{"compound": "AuNi2Fe", "space_group": "No. 63", "method": "DFT (r2SCAN)", "remark": "the magnetic order is undecided", "max. atomic moment [Bohr magnetons]": 3.19, "Js [T]": 1.02, "abs(P(EF)) [%]": 47}
{"compound": "TiRhS3", "space_group": "No. 148", "method": "r2SCAN+rVV10", "max. atomic moment [Bohr magnetons]": 0.60, "Js [T]": 0.00, "abs(P(EF)) [%]": 0.00, "magnetic energy difference ΔE = E_other − EFM (lowest-energy other order) [meV per magnetic atom]": -13}
{"compound": "V3SrNSe4", "space_group": "No. 6", "method": "DFT (r2SCAN)", "remark": "the magnetic order is undecided", "max. atomic moment [Bohr magnetons]": 1.82, "Js [T]": 0.00, "abs(P(EF)) [%]": 0.00}
{"compound": "Pd6FeTm", "space_group": "No. 225", "method": "DFT (r2SCAN)", "remark": "4f moments left out", "max. atomic moment [Bohr magnetons]": 3.65, "Js [T]": 0.40, "abs(P(EF)) [%]": 25, "magnetic energy difference ΔE = E_other − EFM (lowest-energy other order) [meV per magnetic atom]": 14}
{"compound": "Cu2Sb-type diiron arsenide", "lab value": "ordered moment = 1.28 μB (for Fe, 290 K, Fe I site)", "method": "OFR2", "max. atomic moment [Bohr magnetons]": 2.58, "Js [T]": 0.00, "abs(P(EF)) [%]": 0.00, "magnetic energy difference ΔE = E_other − EFM (lowest-energy other order) [meV per magnetic atom]": -12}
{"compound": "Mo3VNa2K2O12", "space_group": "No. 9", "method": "DFT (r2SCAN)", "max. atomic moment [Bohr magnetons]": 1.99, "Js [T]": 0.00, "magnetic energy difference ΔE = E_other − EFM (lowest-energy other order) [meV per magnetic atom]": -24}
{"compound": "CrCl2 (chromium(II) chloride)", "space_group": "No. 14", "lab value": "CrCl2 (distorted rutile, Pnnm): ordered moment = 3.86 μB (for Cr)", "method": "r2SCAN+rVV10", "max. atomic moment [Bohr magnetons]": 3.47, "Js [T]": 0.73, "magnetic energy difference ΔE = E_other − EFM (lowest-energy other order) [meV per magnetic atom]": 18}
{"compound": "Ti6ThN2", "space_group": "No. 18", "method": "DFT (r2SCAN)", "max. atomic moment [Bohr magnetons]": 0.52, "Js [T]": 0.00, "abs(P(EF)) [%]": 0.00, "magnetic energy difference ΔE = E_other − EFM (lowest-energy other order) [meV per magnetic atom]": -5}
{"compound": "Al3ZnMn2", "space_group": "No. 51", "method": "DFT (r2SCAN)", "max. atomic moment [Bohr magnetons]": 3.22, "Js [T]": 0.81, "abs(P(EF)) [%]": 31, "magnetic energy difference ΔE = E_other − EFM (lowest-energy other order) [meV per magnetic atom]": 9}
{"compound": "Yb2La2Te5", "space_group": "No. 62", "method": "r2SCAN+rVV10", "remark": "the magnetic order is undecided", "max. atomic moment [Bohr magnetons]": 0.10, "Js [T]": 0.00, "abs(P(EF)) [%]": 63}
{"compound": "Cr4FeLiS8", "space_group": "No. 2", "method": "DFT (r2SCAN)", "max. atomic moment [Bohr magnetons]": 3.70, "Js [T]": 0.34, "magnetic energy difference ΔE = E_other − EFM (lowest-energy other order) [meV per magnetic atom]": -79}
{"compound": "Mn2Te2Se", "space_group": "No. 164", "method": "r2SCAN+rVV10", "max. atomic moment [Bohr magnetons]": 4.33, "Js [T]": 0.31, "abs(P(EF)) [%]": 65, "magnetic energy difference ΔE = E_other − EFM (lowest-energy other order) [meV per magnetic atom]": -84}
{"compound": "AlFe2C", "space_group": "No. 194", "method": "DFT (r2SCAN)", "max. atomic moment [Bohr magnetons]": 1.61, "Js [T]": 0.00, "abs(P(EF)) [%]": 0.00, "magnetic energy difference ΔE = E_other − EFM (lowest-energy other order) [meV per magnetic atom]": -57.9}
{"compound": "AgMg2F6", "space_group": "C2/m", "method": "DFT (r2SCAN)", "max. atomic moment [Bohr magnetons]": 0.62, "Js [T]": 0.00, "magnetic energy difference ΔE = E_other − EFM (lowest-energy other order) [meV per magnetic atom]": -6}
{"compound": "Co4Fe3", "space_group": "No. 146", "method": "DFT (r2SCAN)", "max. atomic moment [Bohr magnetons]": 2.87, "Js [T]": 2.27, "abs(P(EF)) [%]": 66, "magnetic energy difference ΔE = E_other − EFM (lowest-energy other order) [meV per magnetic atom]": 204}
{"compound": "TiFeBa3N4", "space_group": "No. 64", "method": "DFT (r2SCAN)", "max. atomic moment [Bohr magnetons]": 2.48, "Js [T]": 0.00, "magnetic energy difference ΔE = E_other − EFM (lowest-energy other order) [meV per magnetic atom]": -411}
{"compound": "AlPt3O2", "space_group": "No. 164", "method": "DFT (r2SCAN)", "remark": "the magnetic order is undecided", "max. atomic moment [Bohr magnetons]": 0.32, "Js [T]": 0.07, "abs(P(EF)) [%]": 20, "magnetic energy difference ΔE = E_other − EFM (lowest-energy other order) [meV per magnetic atom]": 0.0}
{"compound": "TiGe3N5", "space_group": "R3m", "method": "DFT (r2SCAN)", "remark": "the magnetic order is undecided", "max. atomic moment [Bohr magnetons]": 0.48, "Js [T]": 0.10, "abs(P(EF)) [%]": 3, "magnetic energy difference ΔE = E_other − EFM (lowest-energy other order) [meV per magnetic atom]": 0.0}
{"compound": "MnTa2C", "space_group": "No. 194", "method": "DFT (r2SCAN)", "remark": "the magnetic order is undecided", "max. atomic moment [Bohr magnetons]": 3.89, "Js [T]": 0.72, "abs(P(EF)) [%]": 34, "magnetic energy difference ΔE = E_other − EFM (lowest-energy other order) [meV per magnetic atom]": 4}
{"compound": "SnCoSc", "space_group": "No. 129", "method": "DFT (r2SCAN)", "max. atomic moment [Bohr magnetons]": 1.43, "Js [T]": 0.00, "abs(P(EF)) [%]": 0.00, "magnetic energy difference ΔE = E_other − EFM (lowest-energy other order) [meV per magnetic atom]": -24.2}
{"compound": "LiTi9Co2C9", "space_group": "P4/mmm", "method": "DFT (r2SCAN)", "remark": "the magnetic order is undecided", "max. atomic moment [Bohr magnetons]": 1.78, "Js [T]": 0.00, "abs(P(EF)) [%]": 0.00, "magnetic energy difference ΔE = E_other − EFM (lowest-energy other order) [meV per magnetic atom]": -4}
{"compound": "Mn4Cr2GeSiC2", "space_group": "No. 121", "method": "DFT (r2SCAN)", "max. atomic moment [Bohr magnetons]": 2.31, "Js [T]": 0.00, "abs(P(EF)) [%]": 0.00, "magnetic energy difference ΔE = E_other − EFM (lowest-energy other order) [meV per magnetic atom]": -47}
{"compound": "Mg2Y2BaC3", "space_group": "No. 2", "method": "DFT (r2SCAN)", "remark": "the magnetic order is undecided", "max. atomic moment [Bohr magnetons]": 0.04, "abs(P(EF)) [%]": 4}
{"compound": "Ba3Ta4TcO15", "space_group": "P4/mbm", "method": "DFT (r2SCAN)", "max. atomic moment [Bohr magnetons]": 1.48, "Js [T]": 0.00, "magnetic energy difference ΔE = E_other − EFM (lowest-energy other order) [meV per magnetic atom]": -344}